First-principles data

Calculations on an O atom (bonded to 1 In, 1 Ga and 1 Zn; 3.12 Å from the defect) at an O vacancy (charge +2; the missing O was bonded to 1 In, 1 Ga and 1 Zn; nearest metals In at 2.6 Å, Zn at 2.7 Å, Zn at 2.8 Å, Ga at 2.9 Å and In at 3.1 Å) in amorphous InGaZnO4 cooled from the melt at 270 K/ps with LAK on r2SCAN geometries (remark: such values missed their lab check; a learned potential made the glass; includes a lasting rearrangement of the glass) yield a quadrupole coupling C_Q of ¹⁷O of 4.67 MHz.